Computed values

r²SCAN+U run on AgNiF5 (C2/c, monoclinic) finished: nearest neighbours (Ni–F) = 1.93 Å, nearest neighbours (Ag–F) = 1.94 Å
r²SCAN+U run on Ba2NiF6 (I4/mmm, tetragonal) finished: nearest neighbours (Ni–F) = 1.94 Å, nearest neighbours (Ba–F) = 2.60 Å
r²SCAN+rVV10 run on PuOI (P4/nmm, tetragonal) finished: nearest neighbours (Pu–O) = 2.33 Å, nearest neighbours (Pu–I) = 3.39 Å
DFT (r2SCAN) run on Cr4As3 (Cm, monoclinic) finished: nearest neighbours (Cr–As) = 2.53 Å
DFT (r2SCAN) run on calcium metaniobate (C2/m, monoclinic) finished: nearest neighbours (Nb–O) = 1.81 Å, nearest neighbours (Ca–O) = 2.33 Å
r²SCAN+rVV10 run on CuGa6Sb7Te8Cl24 (P-1) finished: nearest neighbours (Ga–Cl) = 2.15 Å, nearest neighbours (Cu–Cl) = 2.16 Å, nearest neighbours (Sb–Te) = 2.87 Å
DFT (r2SCAN) run on KGeO2(OH) (Cmc2_1, orthorhombic) finished: nearest neighbours (O–H) = 1.00 Å, nearest neighbours (Ge–O) = 1.69 Å, nearest neighbours (K–O) = 2.65 Å
DFT (r2SCAN) run on perovskite samarium nickelate (Pnma, orthorhombic) finished: nearest neighbours (Ni–O) = 1.93 Å, nearest neighbours (Sm–O) = 2.32 Å
DFT (r2SCAN) run on ZnGeAsP (I2_12_12_1, orthorhombic) finished: nearest neighbours (Ge–P) = 2.35 Å, nearest neighbours (Zn–P) = 2.37 Å, nearest neighbours (Ge–As) = 2.42 Å
DFT (r2SCAN) run on TiNb2C3 (C2/m) finished: nearest neighbours (Ti–C) = 2.19 Å, nearest neighbours (Nb–C) = 2.20 Å
DFT (r2SCAN) run on Ti3C2O (C2/m, monoclinic) finished: nearest neighbours (Ti–C) = 2.09 Å, nearest neighbours (Ti–O) = 2.19 Å
DFT (r2SCAN) run on Ba3Bi4O12 (Im-3m, cubic) finished: nearest neighbours (Bi–O) = 2.14 Å, nearest neighbours (Ba–O) = 2.89 Å
r²SCAN+rVV10 run on Ta2BSe2 (R-3m, rhombohedral) finished: nearest neighbours (Ta–B) = 2.30 Å, nearest neighbours (Ta–Se) = 2.60 Å
r²SCAN+rVV10 run on Fe2Ga2S5 (P6_3/mmc, hexagonal) finished: nearest neighbours (Ga–S) = 2.20 Å, nearest neighbours (Fe–S) = 2.47 Å
r²SCAN+U+rVV10 run on CoInCl6 (C2) finished: nearest neighbours (Co–Cl) = 2.26 Å, nearest neighbours (In–Cl) = 2.51 Å
r²SCAN+rVV10 run on 3R-tungsten disulfide finished: nearest neighbours (W–S) = 2.41 Å